| formula | case | functional | remark | result |
|---|---|---|---|---|
| interstitial B near the interface of HfO2/SiO2 on Si(001) (model 2) | 0.0 Å into the amorphous SiO2 from interface 3, the second interface of SiO2 with HfO2, bonded to 2 O at charge +3, bonded to 2 Hf + 1 O at charge -1 | HISS | one site in one model; a metastable level in HSE06; includes a wider rearrangement of the stack; not converged with the cell's size; its depth differs with its charge; the same calculation in HSE06 missed its lab check | thermodynamic charge-state transition energy (+3/+2) from the top of the silicon valence band 0.08 eV |
| a Si vacancy with added 2 H near the interface of HfO2 on Si(001) | 3.1 Å into the Si from interface 1, the upper (001) face of Si against HfO2 | HISS | one site in one model; the passivant doesn't stay bonded at the defect; includes a wider rearrangement of the stack; its rebonding leaves an atom further out short of a bond; its depth differs with its charge; the same calculation in HSE06 missed its lab check | thermodynamic charge-state transition energy (+4/0) from the top of the silicon valence band 0.46 eV |
| interstitial H near the interface of Hf0.5Zr0.5O2/SiO2 on Si(001) | first SiO2/Hf0.5Zr0.5O2 interface (no. 2), 2.3 Å into the amorphous Hf0.5Zr0.5O2, 1 O bonding in the +1 charge state, 2 Hf bonding in the -1 charge state | HSE06 | one site in one model; one charge is only metastable; the glass itself may hold the carrier; includes a wider rearrangement of the stack; the H stays a proton, with its electrons on the stack's own atoms; not converged with the cell's size; this method missed its lab check | thermodynamic charge-state transition energy (+1/0) from the top of the silicon valence band 1.83 eV; depth of the (+1/0) transition level below the Si conduction band edge -0.70 eV; defect level (+1/0) above EV of a-SiO2 5.30 eV; conduction band minimum of amorphous SiO2 minus the (+1/0) charge transition level 2.17 eV; defect level (+1/0) above EV of a-Hf0.5Zr0.5O2 4.97 eV; conduction band minimum of amorphous Hf0.5Zr0.5O2 minus the (+1/0) charge transition level 0.34 eV |
| Si vacancy defect near the (001) Si/Al2O3 interface | 4.6 Å into the Si from interface 2, the lower (001) face of Si against Al2O3, at a site bonded to 4 Si | HSE06 | one site in one model; a nearby site is lower; a lower state of another sort isn't counted; this method missed its lab check | thermodynamic charge-state transition energy (0/-1) from the top of the silicon valence band 0.79 eV; depth of the (0/-1) transition level below the Si conduction band edge 0.34 eV; defect level (0/-1) above EV of a-Al2O3 4.20 eV; conduction band minimum of amorphous Al2O3 minus the (0/-1) charge transition level 1.23 eV |
| near-interface O vacancy in Si2N2O/Si(001) | site in the amorphous Si2N2O film, 0.3 Å off interface 1, CN = 2 (Si) | HISS | one site in one model; includes a wider rearrangement of the stack; not converged with the cell's size; the same calculation in HSE06 missed its lab check | thermodynamic charge-state transition energy (+2/0) from the top of the silicon valence band 0.33 eV |
| interstitial oxygen near the interface of SiO2 on (001) Si under a biaxial compression of 1.5% | 0.1 Å into Si, measured from interface 1, 2 Si bonds (q = 0), 2 Si bonds (q = -2) | TASK | one site in one model; one charge is only metastable; its rebonding leaves an atom further out short of a bond; the same calculation in HSE06 missed its lab check | thermodynamic charge-state transition energy (0/-1) from the top of the silicon valence band 3.56 eV |
| interstitial H near the interface of ZrO2/SiO2 on Si(001) | 0.7 Å into the amorphous SiO2 from interface 2, the first interface of SiO2 with ZrO2, bonded to 1 O at charge +1, bonded to 2 Zr at charge -1 | HSE06 | one site in one model; one charge is only metastable; the H stays a proton, with its electrons on the stack's own atoms; this method missed its lab check | thermodynamic charge-state transition energy (+1/0) from the top of the silicon valence band 1.38 eV; depth of the (+1/0) transition level below the Si conduction band edge -0.25 eV; defect level (+1/0) above EV of a-SiO2 4.90 eV; conduction band minimum of amorphous SiO2 minus the (+1/0) charge transition level 2.58 eV; defect level (+1/0) above EV of a-ZrO2 4.47 eV; conduction band minimum of amorphous ZrO2 minus the (+1/0) charge transition level 0.60 eV |
| P_Si–H complex near the Si(001)/Si3N4 interface | 9.3 Å on the silicon side of interface no. 1 | TASK | one site in one model; one charge is only metastable; the passivant doesn't stay bonded at the defect; the same calculation in HSE06 missed its lab check | thermodynamic charge-state transition energy (+2/+1) from the top of the silicon valence band -0.02 eV |